Simulation summary

formula & symmetry & method & result \\
\hline
Ag$_2$BeSiS$_4$ & No. 121 & DFT-r2SCAN & density 4.14 g/cc; cohesive energy of the solid 3.86 eV atom⁻¹ \\
(0001)-oriented hexagonal perovskite Ba$_5$Nb$_4$O$_{15}$ surface & - & r²SCAN+rVV10 & VBM depth below vacuum 5.12 eV \\